Calculated properties

| crystal | symmetry | system | functional | remark | result |
|---|---|---|---|---|---|
| antiparallel bilayer of PtS2 on HfS2 with its upper layer shifted 1/6 of the cell's long diagonal from AbC CbA stacking | - | sites lettered from the bottom, anions in capitals, strained to a common lattice, AbC AcB is at 1/3 | r²SCAN+rVV10 | not checked against measurements | E − E(AbC AcB) 49.39 meV per unit cell; vertical distance between the nearest atomic planes of adjacent layers 3.369 Å; electrostatic potential step Δφ across the slab (vacuum above minus below) 47.6 mV |
| AlN | P6₃mc | (10-10) inversion domain boundary with the IDB* structure, under 3% tensile strain along the plane's normal, counting the work against that constant stress | r2SCAN | - | dilatation normal to the fault plane 0.036 Å |
| the reaction Rh(hfac)(CO)2(g) + 7/4 O2(g) → Rh(s) + 5/2 CF2O(g) + 1/2 CO2(g) + 4 CO(g) + HF(g) | - | hfac: hexafluoroacetylacetonate | rev-vdW-DF2 | this method missed its lab check, putting depositions too far uphill | electronic energy change of the reaction, ΔE -3.68 eV; reaction Gibbs energy at 200 °C with all gaseous species at partial pressures of 1 bar -7.98 eV; reaction Gibbs energy at 300 °C with all gaseous species at partial pressures of 1 bar -8.80 eV; reaction Gibbs energy at 400 °C with all gaseous species at partial pressures of 1 bar -9.62 eV |
| a-InGaZnO₄ (cooling rate 3 K/ps) | - | Ga atom (neighbours O at 1.83, 1.90, 1.95 and 2.05 Å; H at 1.70 Å; nearest metal Zn at 2.90 Å; 1.7 Å from the defect) at interstitial H (charge -1; as H on metal; nearest metals Ga at 1.7 Å, Zn at 1.9 Å, Ga at 2.4 Å, Ga at 2.6 Å and Ga at 3.2 Å) | HSE06 ΔSCF on r²SCAN geometries | not checked against measurements; a learned potential made the glass; usually not the lowest form at this charge; without the cell's charged background, about 0.2 eV higher per unit of positive charge | XPS chemical shift ΔE_b of the Ga 2p level relative to its mean in the defect-free film -0.25 eV |
| AlIr | Pm-3m | N bound to the Al vacancy, N next to 3 Al and 2 Ir | r2SCAN | the real crystal is probably full of vacancies, unlike this ideal one; rough, from a coarse k-mesh | V_rel 4.5 Å³ |
| interstitial O in a non-crystalline In-Ga-Zn mixed oxide (In:Ga:Zn = 4:1:1 by moles of metal) | - | at a site where it rests at charge 0 as a peroxide ion, with O bonded to In at 2.21 Å, In at 2.24 Å, and O bonded to In at 2.16 Å, In at 2.19 Å, In at 2.36 Å | r2SCAN | a learned potential made the glass; not checked against measurements, and a related check on crystals missed; one site in one model | charge-state transition level (0/2-) referenced to the VBM 0.59 eV |
| amorphous In-Ga oxide (In:Ga = 1:2) | - | O atom (bonded to 3 Ga; 3.17 Å from the defect) at an O vacancy holding one H (charge -1; as H on metal; the missing O was bonded to 1 In and 3 Ga; nearest metals In at 2.0 Å, Ga at 2.1 Å, Ga at 2.2 Å, Ga at 2.4 Å and Ga at 3.2 Å) | r2SCAN | not checked against measurements; a learned potential made the glass; metals trap two of the electrons, and in HSE06 such forms are almost never as stable as charge +1; without the cell's charged background, about 0.2 eV higher per unit of positive charge; with the core hole its sign may differ | initial-state contribution to the O 1s binding energy shift from the average over O atoms in the defect-free film 0.60 eV; O 1s binding energy shift in the initial-state approximation, relative to the same atom without the defect -0.01 eV |
| amorphous InGaZnO_x (In/Ga/Zn molar ratio 3/1/2) | - | O atom (bonded to 1 In and 2 Ga at 1.82 to 2.27 Å), defect-free, quenched sample 4 | LAK on r²SCAN geometries | such values missed their lab check; a learned potential made the glass | nuclear quadrupole coupling constant C_Q of ¹⁷O 4.22 MHz |
| amorphous InGaZnO_x (In/Ga/Zn molar ratio 1/1/4) | - | Ga atom (neighbours O at 1.83, 1.83 and 1.87 Å; nearest metal Zn at 2.88 Å; 1.66 Å from the defect) with the most spin in its sphere at an O vacancy (charge +1; the missing O was bonded to 1 Ga and 2 Zn; nearest metals Ga at 1.7 Å, Zn at 1.9 Å, Zn at 2.8 Å, Ga at 3.3 Å and Zn at 3.4 Å) | r2SCAN | a learned potential made the glass; this form is never the stable one in HSE06 | local s spin magnetization inside the PAW sphere 0.066 electrons; p contribution to the atom's net spin in its projector augmented-wave (PAW) sphere 0.093 electrons; d-orbital spin population in the atom's PAW sphere 0.010 electrons |
| silicon (100) surface in the 2×1 reconstruction with one chlorine atom at each end of every dimer | - | etch step (*Si)2(*SiCl)SnCl + Cl2(g) → (*Si)(*SiCl)SnCl2 + *SiCl (Cl2 breaking the Sn-Si back bond; Sn in place of the reacting Si atom), 1.18 nm² cell | transition-state theory on RPBE//r²SCAN+rVV10 | r2SCAN+rVV10 missed its lab check on barriers; a higher saddle may lie on the way; a lower path may exist | log10(r/s⁻¹) for barrier crossing per vacant site from the gas at 1 Torr and 25 °C -19.0; log10(r/s⁻¹) for barrier crossing per vacant site from the gas at 1 Torr and 250 °C -10.0; log10(r/s⁻¹) for barrier crossing per vacant site from the gas at 1 Torr and 600 °C -5.0 |
| HBr adsorbed on bare θ-TaN(0001), ending in Ta | - | coverage 1.12 per nm², reacted: split into Br (on Ta) and H (on Ta), 1 Br-H bond opened | r²SCAN+rVV10 | this method missed its lab check; the surface is metastable, as it has a lower form; other products may be lower | energy change on reactive adsorption of the gas-phase molecule (negative if exothermic) -4.64 eV |
| SiCl₄ adsorbed on the Mo(321) surface | - | - | rev-vdW-DF2 | this method missed its lab check; some starts fell apart, so it may be short-lived | adsorbate binding energy (negative = attractive) -0.78 eV; formation energy taking HCl(g), SiH₄(g) and H₂(g) as reference states -3.94 eV |
| CH₂CH(O)CHC adsorbed on the Ir(111) surface | - | - | r²SCAN+rVV10//rev-vdW-DF2 | the same calculation in rev-vdW-DF2 missed its lab check | formation energy taking CH₄(g), H₂O(g) and H₂(g) as reference states 4.16 eV |
| gas-phase protolysis Ir(MeCp)(cod) + HCl → Ir(cod)Cl + MeCpH | - | MeCpH: 1-methylcyclopentadiene, cod: 1,5-cyclooctadiene | ωB97X-D3(BJ) | - | ΔS_rxn at 298 K and 1 bar 57.7 J/(mol K); reaction zero-point energy change ΔE_ZPE 7.5 kJ/mol |
| gaseous HfF⁻ | - | triplet, anion of: hafnium monofluoride | ωB97X-D3(BJ) | more diffuse functions might bind the anion more; the ion is at best metastable | Hirshfeld charge on Hf -0.67 e; Hirshfeld charge on F -0.33 e; Hirshfeld spin population ρ_spin(Hf) 1.99; Hirshfeld spin population ρ_spin(F) 0.01 |
| erbium-doped ZrO₂ in the polar Pca2_1 phase, Er on 6.25% of cation sites with compensating V_O on 1.56% of O sites | - | (111) film at +2% biaxial strain, one quasi-random Zr30Er2O63 cell, single domain, axis 1 the long one and 3 along the polarization as counted from fluorite | PBEsol | not checked against measurements | second-order elastic constant C44 69 GPa; second-order elastic constant C55 48 GPa; second-order elastic constant C66 84 GPa |